Crystal & Space group & Case & Functional & Remark & Result \\
\hline
reaction Ru(EtCp)2* → Ru(cyclo[C(CHCH3)CHCHCHCH])(EtCp)* + H* on Al-terminated RuAl(100) precovered with 2.5 CH3 per nm² & - & supercell area of 1.61 nm² & RPBE//rev-vdW-DF2 & - & E_TS(covered) − E_TS(clean), both relative to the gas phase 0.12 eV \\
H₂* → 2 H* on the (111) facet of Al₃Sc, Al/Sc-terminated and precovered with 6.0 I per nm² & - & supercell area of 1.16 nm² & harmonic transition-state theory on r²SCAN+rVV10//rev-vdW-DF2 & the same calculation in rev-vdW-DF2 missed its lab check on clean surfaces' barriers & base-10 logarithm of the forward reaction rate constant in s⁻¹ at 200 °C 6.8; base-10 logarithm of the forward reaction rate constant in s⁻¹ at 300 °C 7.3; base-10 logarithm of the forward reaction rate constant in s⁻¹ at 400 °C 7.6; base-10 logarithm of the per-site reverse rate constant in s⁻¹ at 300 °C and unit coverages 4.5; log10(s_r) at 300 °C, with s_r the reactive sticking coefficient without blocking by the layer -4.3 \\
Zr (zirconium) & P6₃/mmc, no. 194 & Al substituting for Zr at an ⟨a⟩-type edge dislocation on the prismatic plane, b = 1/3⟨11-20⟩, line direction [0001], slip plane (11̄00), one defect per 10.2 Å of dislocation line & GGA-PBEsol & - & nearest-neighbor distance of Al at the dislocation core 2.83 angstrom; Löwdin Q(Al), core site -0.59 e; distance r from the core center, most stable site 1.7 angstrom; percentage excess in Voronoi volume at its preferred site in the pristine core -4.2 % \\
V_O–N complex near the m-HfO₂(001)/a-SiO₂ interface & - & z = 0.8 Å into m-HfO₂, with z = 0 at interface 2 & TASK & one site in one model; the passivant doesn't stay bonded at the defect; the same calculation in HSE06 missed its lab check & Fermi level above the monoclinic HfO₂ VBM at which charge states +4 and +3 have equal formation energy 0.22 eV \\
zinc-blende GaSb & F-43m & Sb on Ga's site, net spin 1 μB at charge +1 and 0 μB at charge 0 & DD-r²SCAN + one-dimensional multiphonon theory with HSE06 coupling & such values missed their lab check badly, and real capture can be far faster & direct nonradiative multiphonon electron capture cross section at T = 300 K, initial charge state +1 3.3e-14 cm² \\
dissociation of adsorbed Rh(CH₂CHCH₂)(CO)₂ to adsorbed Rh(CO)₂ and CH₂CHCH₂ on the Rh(211) surface with NH preadsorbed at a coverage of 7.5 nm⁻² & - & supercell area of 1.07 nm² & RPBE//rev-vdW-DF2 & the layer rearranges into a higher form than its reference, and a lower one may exist & activation barrier relative to the adsorbed reactant 0.31 eV; E_TS relative to the gas-phase reactant 0.30 eV \\
rhenium at the Σ5 (210)[001] symmetric tilt grain boundary in bcc tungsten & - & replacing W at the most compressed boundary site, coverage of one solute atom per 0.90 nm² & r²SCAN & this method missed its lab check & energy of the segregated solute minus that of the solute on a substitutional site in bulk W -0.44 eV \\
a-InGaZnO₄ model prepared by cooling at 3 K/ps & - & In atom (bonded to 5 O; 3.61 Å from the defect) at an O vacancy with one H 3.4 Å away (charge -1; as H on metal; the missing O was bonded to 2 Ga and 2 Zn; the metals nearest to the vacant site are Zn at 1.3 Å, Zn at 1.6 Å, Ga at 2.3 Å, In at 2.8 Å and Ga at 3.2 Å) & r²SCAN & such values missed their lab check, which had only other elements; a learned potential made the glass; it may ionize in a larger cell; metals trap two of the electrons, and in HSE06 such forms are almost never as stable as charge +1 & ¹¹⁵In quadrupolar coupling constant C_Q 217 MHz; asymmetry η_Q of the quadrupole coupling tensor 0.54 \\
amorphous La₂Si₂O₇ network & - & reaction La-O + NH3 → La-NH2 + H-O of one molecule with one La-O bond, at one typical 2.64 Å bond of the attacked LaO8 unit, leaving-group O attached to 1 Si and 3 La, its other bonds at 94°, 98° and 113° to this one & r²SCAN+rVV10 & a learned potential made the glass; other bonds change too; the attacked bond doesn't fully break & change in zero-point energy on reaction (from the free molecule and the empty glass) 0.05 eV \\
Ru(0001) fully covered with fcc-site H & - & C atom (bonded to 3 H and N; one of 6 alike) of intact adsorbed Al(NMe2)3, surface coverage 0.99 nm⁻² & r²SCAN+rVV10 & a bond of the surface opens & min. C-H bond distance 1.09 angstrom; longest C–H bond 1.10 angstrom; C–N bond length 1.47 angstrom; height above the topmost non-hydrogen atom of the adsorbate-free surface 3.2 angstrom \\
outward diffusion of O at the TiN(100) surface & - & 1.4 O atoms/nm², from its most stable site up to 2.15 Å deep to that on the surface & BEEF-vdW on rescaled rev-vdW-DF2 geometries & not checked against measurements; a host atom moved far off its site & overall barrier height excluding zero-point energy 0.02 eV \\
GaN (gallium(III) nitride) & P6₃mc, no. 186 & ordered alloy with Sc substituting for 1 of 6 Ga atoms, B4 parent lattice, cell formula Ga₅ScN₆, cell symmetry P31m, total charge 0, shear plane (101̄0), shear direction [1̄21̄0], all other stresses zero & r²SCAN & - & strain along the plane normal under 1.4% shear 0.0 %; strain along the plane normal under 3.5% shear 0.1 %; strain along the plane normal under 7% shear 0.4 %; strain along the plane normal under 10.5% shear 0.9 %; strain along the plane normal under 14% shear 1.4 %; strain along the plane normal under 17.5% shear 2.1 % \\
asymmetric 61.9° grain boundary (1 -5 5)/(-7 -1 1) (Σ17) in bcc Ta & - & - & RPBE & not checked against measurements; may depend on the cell's size & grain boundary energy per unit area 1.26 J m⁻² \\
monoclinic hafnium dioxide & P2₁/c, no. 14 & Oᵢ-Sn_Hf pair, charge +1, spin 1/2, about C1 symmetry, nucleus: O with 1 Sn at 2.03 Å, 2 Hf at 2.08 to 2.13 Å and 1 O at 2.32 Å, 2.32 Å from the atom with the most spin & HSE & - & a_iso(¹⁷O) -14.4 MHz; anisotropic part b of the ¹⁷O hyperfine interaction (A∥ = a_iso + 2b) -12.2 MHz; eQV_zz/h at the ¹⁷O nucleus -4.20 MHz; asymmetry of the EFG tensor 0.38; ∫(ρ↑ − ρ↓) dV over the atom's Voronoi cell 0.067 electrons; s contribution to the site's PAW-sphere spin magnetisation 0.002 electrons \\
Si(100)-(2×1), with one H on each dimer atom & - & etch step (*Si)2(*SiH)SiH + F2(g) → (*Si)(*SiH)SiHF + *SiF (F2 breaking the Si-Si back bond; doped with As; As in place of a subsurface Si, two bonds from the site), 1.18 nm² cell & RPBE//r²SCAN+rVV10 & not checked against measurements; a state is metallic, and so sensitive to the k-mesh; for very heavy doping, and the dopant's effect is uncertain by about 0.1 eV & ΔE_rxn from isolated reactants to product -5.91 eV \\
wurtzite aluminum nitride & - & Zr_Al-Hf_Al pair, charge -1, spin 1/2, about Cs symmetry, nucleus: Al with 4 N at 1.87 to 1.89 Å, 2.82 Å from the atom with the most spin, mean of 2 alike & HSE & - & e²qQ/h of ²⁷Al -3.20 MHz; asymmetry of the EFG tensor 0.26; ∫(ρ↑ − ρ↓) dV over the atom's Voronoi cell 0.053 electrons; local p-channel spin population (PAW-sphere projection) 0.003 electrons; N_d↑ − N_d↓ in the atom's PAW sphere 0.009 electrons \\